WAs14O24 (P1) by r²SCANh => ΔH_f -1.3 eV/atom
trigonal AlSiTe3 (P-31m) by vdW-DF-cx => ΔH_f -0.3 eV/atom